First-principles data

a-In-Ga-O (cation ratio In:Ga = 1:1), O atom (bonded to 1 In and 2 Ga; 3.20 Å from the defect) at an O vacancy (charge 0; the missing O was bonded to 1 In and 2 Ga; nearest metals Ga at 1.6 Å, In at 2.2 Å, Ga at 3.1 Å, Ga at 3.7 Å and In at 3.8 Å) by LAK on r²SCAN geometries (remark: such values missed their lab check; a learned potential made the glass) => C_Q (e²qQ/h) of ¹⁷O -5.12 MHz
amorphous In-Ga-Zn oxide (In:Ga:Zn = 1:1:4), O atom (bonded to 1 Ga and 3 Zn; 3.47 Å from the defect) at interstitial H (charge +1; as a hydroxyl; nearest metals Zn at 2.3 Å, Zn at 2.4 Å, Zn at 2.4 Å, Zn at 2.6 Å and Zn at 2.7 Å) by LAK on r²SCAN geometries (remark: such values missed their lab check; a learned potential made the glass; includes a lasting rearrangement of the glass; the sign means little, as η is near 1) => C_Q (e²qQ/h) of ¹⁷O 1.90 MHz
low-density a-InGaZnO₄ (ρ = 5.53 g/cm³), O atom (bonded to 1 In and 2 Zn at 1.88 to 2.15 Å), quenched structure 2, no defects by r²SCAN with semicore states (remark: such values missed their lab check; a learned potential made the glass) => C_Q (e²qQ/h) of ¹⁷O 1.73 MHz
a-In-Ga-O (cation ratio In:Ga = 2:1), O atom (bonded to 4 In at 2.10 to 2.34 Å), quenched structure 1, no defects by r²SCAN with semicore states (remark: such values missed their lab check; a learned potential made the glass) => C_Q (e²qQ/h) of ¹⁷O -1.99 MHz